Computed values

TiIrCu4 (space group F-43m), (001) plane strained biaxially by +1.2% by PET-OMat-S (machine-learned potential) -> strain energy E_s 3.240 meV per atom, mean in-plane stress (negative in compression) 3.318 GPa
methane (CH4) (space group I-43m), P = 1 GPa by mBEEF (remark: doubtful) -> hole effective mass m_h* harmonically averaged over directions 1.773 m0
C3H3BrN2O3 (space group P21/m), +1% biaxial strain in the (001) plane, other dimensions held by rVV10 -> calculated bandgap energy 2.90 eV
Ta4RuCo7 (space group P2/m), +2.4% biaxial strain in the (001) plane by DFT-r2SCAN -> total magnetic moment per atom 0.95 μB/atom
C3H12AlN (space group R3m), P = 3 GPa by rVV10 (remark: doubtful) -> hole effective mass m_h* harmonically averaged over directions 2.220 m0
Zr2FeRh (space group P4/mmm) by DFT-r2SCAN -> E_form -0.49 eV atom⁻¹
BaCuGa2 (space group Cmcm) by DFT-PBEsol -> Debye temperature from elastic constants 243.8 K
HoSH (space group P-6m2) by DFT-PBEsol -> volume 14.2 Å^3/atom